DFT results

RPA (GPAW, free layers: 2, layers: 4) gives a -2.5%-strained ruthenium (0001) surface with adsorbed O atoms a O adsorption energy from 1/2 to 1 ML of -1.39 eV. the mean of r2SCAN and BEEF-vdW predicts that O* on -2.5%-strained Ru_ML/Os/Ru(0001) has a O adsorption energy from 1/2 to 1 ML of -1.36 eV and an energy of swapping the top two layers under oxygen of 0.15 eV/atom. RPA (GPAW, free layers: 2, layers: 4) gives oxygen on a monolayer of Pt on Pd on Pt(111) at +4% strain a O adsorption energy from 1/2 to 1 ML of -0.12 eV. r2SCAN (VASP, four layers) gives O/Os(0001) a O adsorption energy from 1/2 to 1 ML of -1.55 eV.